Simulation summary

Within DFT (PBEsol), CuIn4O7 (C2/m, no. 12) (remark: without LO-TO splitting) is found to have a highest zone-center phonon frequency of 721 cm-1.
NbCrSr2O6 (C2/m, no. 12) (spins ferromagnetic) was studied in LDA+U, where its net magnetic moment equals 0.30 μB/atom.
SrCaFePbO6 (F-43m) was studied in DFT (PBEsol), where its reflectance at 589 nm equals 37.98 %, its refractive index at 589 nm equals 2.582, its extinction coefficient at 589 nm equals 1.955, its refractive index at 193 nm equals 1.917 and its extinction coefficient at 193 nm equals 1.362.
Within hybrid DFT (HSE06), Ca2LaAuTe4 (P2/m) (remark: doubtful: it includes the strain energy of another functional's geometry) is found to have a formation energy of -1.36 eV/atom.